DFT results

| crystal | space group | system | theory | remark | total magnetic moment per atom [μ_B/atom] | measured |
|---|---|---|---|---|---|---|
| KFe2Se3 | Cmcm | - | AM05 | - | 0.95 | - |
| MnAu2 | I4/mmm | 5 GPa | DFT (LDA) | - | 1.31 | MnAu2 (I4/mmm) at ambient pressure: saturation moment per atom = 1.16 μB (in a saturating field, field-induced ferromagnetic state, above 20 kOe) |
| Ti2CoCu | P4/mmm | biaxial ε∥ = +0.5%, (100) plane | DFT (LDA) | doubtful | 0.00 | - |
| TiWCN | P3m1 | -1% axial strain in the [0001] direction | DFT (LDA) | - | 0.00 | - |
| PtNi3 | P2/m | 12 GPa | DFT-PBE | - | 0.49 | Ni0.75Pt0.25 (alloy) at ambient pressure: saturation moment per atom = 0.44 μB |
| NiPd | C2/m | - | DFT-PBEsol | - | 0.54 | - |
| Mn5Co3 | Im-3m | - | DFT-PBEsol | doubtful | 1.70 | - |
| HfVSe4 | Pc | biaxial ε∥ = +1.5%, (001) plane | DFT-PBEsol | - | 0.17 | - |
| Cu3Co3Ni4 | P4mm | - | WC | - | 0.66 | - |
| MgCoO2 | Pmn21 | biaxial ε∥ = +1%, (010) plane | AM05 | - | 0.75 | - |
| BaCuB2O5 | C2 | biaxial ε∥ = +4.5%, (001) plane | DFT-PBE | - | 0.11 | - |
| Sc3V3Tl2C2 | P-4m2 | - | DFT-PBE | - | 0.30 | - |
| FeTaO4 | P21/c | - | DFT-PBE | - | 0.00 | - |
| ordered VW0.5Mo0.5Se4 | P-6m2 | fixed V2WMoS8 cell | rev-vdW-DF2 | - | 0.07 | - |
| VSnS4 | P3m1 | -0.5% biaxial strain in the (0001) plane | PBE+D3(BJ) | - | 0.17 | - |
| NdOCl | Cmme | fixed NdOBr cell | DFT-HSE06 | - | 0.00 | - |
| CuFeP | P-62m | - | DFT-PBE | - | 0.63 | - |
| Fe3CoB4 | Imm2 | - | r²SCAN+rVV10 | - | 0.59 | - |
| MnNiS2 | P4/mmm | - | DFT (LDA) | - | 0.91 | - |
| Fe5Co4Pd | P4/mmm | biaxial ε∥ = -0.5%, (001) plane | DFT (LDA) | - | 2.06 | - |
| MnFeNi6 | P4/mmm | biaxial ε∥ = +1%, (100) plane | DFT-PBE | - | 1.26 | - |
| W2RuFe3 | Ama2 | biaxial ε∥ = -1%, (010) plane | DFT-PBEsol | - | 0.38 | - |
| CuZnO2 | P-4m2 | - | DFT-PBEsol | - | 0.20 | - |
| Sb2TiAlO6 | Pmm2 | 5 GPa | DFT-PBE | doubtful: it relaxed to a cell whose proportions differ from the given one's by over 8% | 0.04 | - |
| Mn4Pt3Si | C2 | - | DFT-PBE | - | 0.02 | - |
| VAlO3 | R3c | spins ferromagnetic | DFT-r2SCAN | - | 0.40 | - |
| Zr5VN6 | C2/m | - | DFT-r2SCAN | - | 0.17 | - |
| CrTiS4 | Cmmm | - | DFT-PBE | - | 0.34 | - |
| IrRuCo2 | P4/mmm | - | DFT-PBE | - | 0.48 | - |
| Ni2Cu3Al | Pm | biaxial ε∥ = -2.4%, (001) plane | DFT-PBE | - | 0.09 | - |
| MnCoTe2S2 | Pm | +3.6% biaxial strain in the (001) plane | DFT-PBEsol | doubtful | 0.34 | - |
| Hf2CoNi3Si4 | C222 | - | rSCAN | - | 0.14 | - |